First-principles data

Crystal	Symmetry	Case	Theory	Remark	Result
CsTaF6	Fm-3m	-	TM	-	E_form -3.24 eV per atom
Cd3Pt6CoNi2	C2/m	-	r2SCAN	-	V/N 15.2 Å^3/atom
HfTiTaPd	P4mm	-	PBEsol	-	ρλ perpendicular to the c-axis 7.202 10⁻¹⁶ Ω m²; ν_VRH 0.376
K5AuP2	R-3m	-	HSE06	-	calculated E_gap 1.68 eV
Ta2Nb4Mo5W	Cm	-	PBEsol	-	bulk modulus B 240 GPa
Mn2RuC6As6	P-31m	-	r2SCAN	-	E_form 1.14 eV per atom
ZrRuCoSi2	I-4m2	-	HSE06	-	V/N 14.3 Å^3/atom
NaCa2SbO	P4/mmm	-	r2SCAN	-	average lattice thermal conductivity at 300 K 5.527 W m⁻¹ K⁻¹; lattice thermal conductivity κ_⊥ (normal to c) at 300 K 5.780 W m⁻¹ K⁻¹; κ_ph ∥ c at 300 K 5.021 W m⁻¹ K⁻¹; isotopically pure lattice thermal conductivity κ_pure at 300 K, averaged over x, y and z 5.588 W m⁻¹ K⁻¹
SrCuGa2Sn	Imm2	-	MGGAC	-	density of states N(E) averaged over approximately E_F ± 0.2 eV 0.333 states/eV per atom
Ba2FeO2F2	I4/mmm	-	r2SCAN	-	softest optical mode frequency at q = 0 (negative if unstable) 89.71 1/cm
Sr2Cu3AgTe4	C222	-	WC	doubtful: it includes the strain energy of another functional's geometry	enthalpy of mixing ΔH_mix from the I4/mmm end members SrAg2Te2 and SrCu2Te2 15.82 meV/atom
Ta2Nb2CN	P3m1	+2% biaxial strain in the (11-20) plane, other dimensions held	r2SCAN	-	density of states N(E) averaged over approximately E_F ± 0.2 eV 0.394 states/eV per atom; E(ε) − E(0) 20.16 meV/atom; average in-plane stress (tensile positive) 11.14 GPa